Task: estimate the MACE-MPA-0 (machine-learned potential) result for Ti4W5 (space group I4/mmm).
Answer: volume 16 Å³ per atom

Q: What does PET-OMat-S (machine-learned potential) give for Zn4BiAs2 (space group P1)?
A: The volume is 22 Å³ per atom.

Task: estimate the DFT-PBEsol result for Ga2CuNi3Hf2 (space group P3m1, #156) (uniaxial strain ∥ [0001]: -1.5%).
Answer: volume 14 Å³ per atom

Task: estimate the SevenNet-l3i5 (machine-learned potential) result for Ni3LiC (space group Pm-3m, #221).
Answer: volume 11 Å³ per atom